Calculated properties

adsorbate-free Mo(110) paired with GaN(0001) bearing one OH or H₂O on each surface Ga atom in a 3:1 ratio, initial uptake of MoO2Cl2 with no inhibitor, 10 Pa precursor partial pressure / transition-state theory on optB88-vdW//r²SCAN+rVV10 (no better than guessing on published processes) (remark: r2SCAN+rVV10 missed its lab check on sticking probabilities; first steps on ideal surfaces, not a film's selectivity; the limits are for a further step that takes 1 s or no time; the slab has a lower form; this approach missed its lab check on selectivity; uptake on GaN may be too low; uptake on Mo(110) may be too high) / lower limit of log10 of the uptake-rate ratio Mo(110)/GaN at 250 °C 0.8 / lower limit of log10 of the uptake-rate ratio Mo(110)/GaN at 400 °C 2.1 / lower limit of log10 of the uptake-rate ratio Mo(110)/GaN at 550 °C 2.9 / maximum log10 ratio of uptake rates, Mo(110) over GaN, at 250 °C (upper bound) 4.0 / maximum log10 ratio of uptake rates, Mo(110) over GaN, at 400 °C (upper bound) 4.6 / maximum log10 ratio of uptake rates, Mo(110) over GaN, at 550 °C (upper bound) 5.0